Calculated properties

monoclinic ordered MnSe1.5S0.5 in Pm; r²SCAN+rVV10; shear modulus 20.7 GPa; Young's modulus 52.3 GPa; Poisson ratio 0.26; density 5.19 g/cm³; hydrostatic bulk modulus 27.7 GPa; universal anisotropy index 4.1
Ba2ZnS2F2 in P-4m2; r²SCAN; shear modulus 30.7 GPa; Young's modulus 78.4 GPa; Poisson ratio 0.28; density 4.84 g/cm³; hydrostatic bulk modulus 58.5 GPa; universal anisotropy index 0.50
FrMnBr3 in P63/mmc; r²SCAN+U+rVV10; shear modulus 9.1 GPa; Young's modulus 23.3 GPa; Poisson ratio 0.28; density 5.22 g/cm³; hydrostatic bulk modulus 17.8 GPa; universal anisotropy index 1.2
orthorhombic Nd3SbO7 in Cmcm; r²SCAN; shear modulus 83.3 GPa; Young's modulus 213 GPa; Poisson ratio 0.28; density 6.88 g/cm³; hydrostatic bulk modulus 157 GPa; universal anisotropy index 0.07
NdSBr in P21/c; r²SCAN+rVV10; shear modulus 21.6 GPa; Young's modulus 55.8 GPa; Poisson ratio 0.29; density 5.06 g/cm³; hydrostatic bulk modulus 42.9 GPa; universal anisotropy index 1.1 [experiment: density = 5.1 g/cm³ (monoclinic, X-ray density)]
monoclinic Sn2Zn2As3N in C2; r²SCAN; shear modulus 39.7 GPa; Young's modulus 101 GPa; Poisson ratio 0.28; density 5.81 g/cm³; hydrostatic bulk modulus 75.4 GPa; universal anisotropy index 0.63
C16H24AgKN4O12 in I4/m; r²SCAN+rVV10; shear modulus 6.8 GPa; Young's modulus 18.4 GPa; Poisson ratio 0.35; density 1.93 g/cm³; hydrostatic bulk modulus 20.2 GPa; universal anisotropy index 6.9
orthorhombic NbAsTe in Immm; r²SCAN; shear modulus 56.8 GPa; Young's modulus 142 GPa; Poisson ratio 0.25; density 7.65 g/cm³; hydrostatic bulk modulus 93.6 GPa; universal anisotropy index 0.40